According to r2SCAN meta-GGA, GaN: GaN with 1 C, 1 Ga and 1 O added, and 2 N removed, in charge state +1, structure 695c31 has an E_rel (start = 0) of -0.52 eV.
According to HSE06 hybrid DFT, Tl4SiO4 (I-4) has a calculated Eg (direct) of 3.04 eV.
According to DFT (PBE), a (211) slab of PdCu7 (Im-3m) has a surface energy σ of 1.37 J m⁻².
According to r2SCAN meta-GGA, AcPtInSn2 (P4mm) has an E_form of -0.76 eV/atom.